{"compound": "Ni4Co5Ti", "space_group": "P4/mmm", "method": "GGA-PBEsol", "formation enthalpy [eV/atom]": 0.03}
{"compound": "ordered In0.5Ga0.5P", "space_group": "Cmmm", "method": "HSE06", "remark": "doubtful: it includes the strain energy of another functional's geometry", "formation enthalpy [eV/atom]": 0.34}
{"compound": "CuMgLi2F6", "space_group": "P4/mmm", "method": "rev-vdW-DF2", "formation enthalpy [eV/atom]": -2.59}
{"compound": "CoMn3Y2Si4", "space_group": "P-4m2", "method": "TM", "remark": "doubtful: it includes the strain energy of another functional's geometry", "formation enthalpy [eV/atom]": -0.75}
{"compound": "AlCu2Co3", "space_group": "C2/m", "method": "GGA-PBEsol", "formation enthalpy [eV/atom]": -0.01}
{"compound": "TiBaAs2O8", "space_group": "C2/m", "method": "GGA-PBEsol", "formation enthalpy [eV/atom]": -2.09}
{"compound": "Mn2IrRh2PtAl2", "space_group": "I-4", "method": "r²SCAN", "formation enthalpy [eV/atom]": -0.86}
{"compound": "ordered NaTa0.5Nb0.5O3", "space_group": "R3", "method": "MACE-MPA-0 (machine-learned potential)", "formation enthalpy [eV/atom]": -2.70}
{"compound": "ordered In0.25Ga0.5Al0.25As", "space_group": "I-4", "method": "HSE06", "formation enthalpy [eV/atom]": -0.48}
{"compound": "In3ZnAu2", "space_group": "Pn-3m", "method": "r²SCAN", "formation enthalpy [eV/atom]": -0.25}
{"compound": "Mn4GeC2As", "space_group": "P-6m2", "method": "r²SCAN", "formation enthalpy [eV/atom]": -0.07}
{"compound": "IrSr2Ge", "space_group": "R3m", "method": "r²SCAN", "formation enthalpy [eV/atom]": -0.55}
{"compound": "ordered CoAsTe0.75Se0.25", "space_group": "R3", "method": "r²SCAN", "formation enthalpy [eV/atom]": -0.24}
{"compound": "GaCr4Te4Se4", "space_group": "F-43m", "method": "SevenNet-0 (machine-learned potential)", "formation enthalpy [eV/atom]": -0.45}
{"compound": "CdPb4S2Se3", "space_group": "R3m", "method": "GGA-PBEsol", "formation enthalpy [eV/atom]": -0.52}
{"compound": "CdGe3Se2Te2", "space_group": "R3m", "method": "r²SCAN", "formation enthalpy [eV/atom]": -0.18}